Calculated properties

We ran PBEsol on Cs3Na2Br5 (I4/mmm) and found that its volume is 39.8 Å3/atom.